{"compound": "HfNiSi", "space_group": "Pnma", "method": "r2SCAN", "ρ [g/cm^3]": 10.18, "decomposition energy (negative if stable) [meV per atom]": -44, "cohesion energy [eV atom⁻¹]": 6.14, "total density of states (TDOS) at EF [per eV per atom]": 0.12}
{"compound": "CuPt-ordered GaAlAs2", "space_group": "R3m", "method": "r2SCAN+rVV10", "ρ [g/cm^3]": 4.52, "decomposition energy (negative if stable) [meV per atom]": 3, "cohesion energy [eV atom⁻¹]": 3.75}
{"compound": "nickel orthotellurate", "space_group": "R3", "method": "r2SCAN+U", "ρ [g/cm^3]": 6.36, "decomposition energy (negative if stable) [meV per atom]": -39}
{"compound": "BaZnIn", "space_group": "C2/m", "method": "r2SCAN", "ρ [g/cm^3]": 5.95, "decomposition energy (negative if stable) [meV per atom]": 54, "cohesion energy [eV atom⁻¹]": 2.38, "total density of states (TDOS) at EF [per eV per atom]": 0.79}
{"compound": "ScTi2O5", "space_group": "C2/c", "method": "PBEsol", "ρ [g/cm^3]": 4.19, "decomposition energy (negative if stable) [meV per atom]": 27, "total density of states (TDOS) at EF [per eV per atom]": 0.37}
{"compound": "HgAl2Te4", "space_group": "I-4", "method": "r2SCAN", "ρ [g/cm^3]": 5.51, "decomposition energy (negative if stable) [meV per atom]": -22, "cohesion energy [eV atom⁻¹]": 2.87, "experiment": "density = 5.81 g/cm³ (defect chalcopyrite, structure assignment uncertain)"}
{"compound": "InHf4N3", "space_group": "P63/mmc", "method": "r2SCAN", "ρ [g/cm^3]": 12.81, "decomposition energy (negative if stable) [meV per atom]": 6, "cohesion energy [eV atom⁻¹]": 6.86, "total density of states (TDOS) at EF [per eV per atom]": 0.22}
{"compound": "HfTi2N2", "space_group": "Immm", "method": "r2SCAN", "ρ [g/cm^3]": 8.16, "decomposition energy (negative if stable) [meV per atom]": -17, "cohesion energy [eV atom⁻¹]": 6.74, "total density of states (TDOS) at EF [per eV per atom]": 0.40}
{"compound": "Sc2BiTe", "space_group": "P6_3/mmc", "method": "r2SCAN", "ρ [g/cm^3]": 6.70, "decomposition energy (negative if stable) [meV per atom]": 15, "cohesion energy [eV atom⁻¹]": 4.25, "total density of states (TDOS) at EF [per eV per atom]": 0.62}
{"compound": "Y3MgAl", "space_group": "P42nm", "method": "r2SCAN", "ρ [g/cm^3]": 3.80, "decomposition energy (negative if stable) [meV per atom]": 72, "cohesion energy [eV atom⁻¹]": 3.72, "total density of states (TDOS) at EF [per eV per atom]": 0.85}
{"compound": "Cr2SiO4", "space_group": "Fddd", "method": "r2SCAN+rVV10", "ρ [g/cm^3]": 4.34, "decomposition energy (negative if stable) [meV per atom]": 113, "cohesion energy [eV atom⁻¹]": 5.77}
{"compound": "ZnGaAlS4", "space_group": "I-4", "method": "r2SCAN", "ρ [g/cm^3]": 3.29, "decomposition energy (negative if stable) [meV per atom]": 3, "cohesion energy [eV atom⁻¹]": 3.86}
{"compound": "MgCdO2", "space_group": "R-3m", "method": "r2SCAN", "ρ [g/cm^3]": 6.25, "decomposition energy (negative if stable) [meV per atom]": 58}
{"compound": "RbPrO2", "space_group": "R-3m", "method": "r2SCAN", "ρ [g/cm^3]": 5.55, "decomposition energy (negative if stable) [meV per atom]": -105}
{"compound": "CaPd2Au3", "space_group": "Cmmm", "method": "r2SCAN", "ρ [g/cm^3]": 13.21, "decomposition energy (negative if stable) [meV per atom]": 61, "cohesion energy [eV atom⁻¹]": 3.85, "total density of states (TDOS) at EF [per eV per atom]": 0.31}
{"compound": "Hf2AlSi", "space_group": "Amm2", "method": "r2SCAN", "ρ [g/cm^3]": 9.52, "decomposition energy (negative if stable) [meV per atom]": 51, "cohesion energy [eV atom⁻¹]": 5.91, "total density of states (TDOS) at EF [per eV per atom]": 0.47}
{"compound": "TiV3", "space_group": "P4/nmm", "method": "PBEsol", "ρ [g/cm^3]": 6.02, "decomposition energy (negative if stable) [meV per atom]": 37, "total density of states (TDOS) at EF [per eV per atom]": 1.71}
{"compound": "24R-silicon carbide", "method": "r2SCAN+rVV10", "ρ [g/cm^3]": 3.23, "decomposition energy (negative if stable) [meV per atom]": -324, "cohesion energy [eV atom⁻¹]": 6.59, "experiment": "SiC (4H, P63mc): density = 3.16 g/cm³; SiC (phase not stated): cohesive energy = 1230 kJ/mol"}
{"compound": "Na4Sn", "space_group": "R-3m", "method": "r2SCAN", "ρ [g/cm^3]": 2.43, "cohesion energy [eV atom⁻¹]": 1.69, "total density of states (TDOS) at EF [per eV per atom]": 0.212, "experiment": "Na4Sn (phase not stated): density = 2.315 g/cm³ (298 K)"}
{"compound": "CaNiSi2", "space_group": "Cmcm", "method": "r2SCAN", "ρ [g/cm^3]": 3.86, "cohesion energy [eV atom⁻¹]": 4.63, "total density of states (TDOS) at EF [per eV per atom]": 0.392}
{"compound": "chalcopyrite silver gallium diselenide", "method": "r2SCAN", "ρ [g/cm^3]": 5.60, "decomposition energy (negative if stable) [meV per atom]": -39, "cohesion energy [eV atom⁻¹]": 3.23, "experiment": "density = 5.84 g/cm³ (chalcopyrite, X-ray), cohesive energy = 3.651 eV per atom (mass spectrometry)"}
{"compound": "Sr2CaSn5", "space_group": "Cmcm", "method": "r2SCAN", "ρ [g/cm^3]": 5.50, "decomposition energy (negative if stable) [meV per atom]": 36, "cohesion energy [eV atom⁻¹]": 3.35, "total density of states (TDOS) at EF [per eV per atom]": 0.38}
{"compound": "LaZnC", "space_group": "C2/m", "method": "r2SCAN", "ρ [g/cm^3]": 5.86, "decomposition energy (negative if stable) [meV per atom]": 24, "total density of states (TDOS) at EF [per eV per atom]": 0.84}
{"compound": "ScV2Al4", "space_group": "I4/mmm", "method": "PBEsol", "ρ [g/cm^3]": 3.86, "decomposition energy (negative if stable) [meV per atom]": -7, "total density of states (TDOS) at EF [per eV per atom]": 0.50}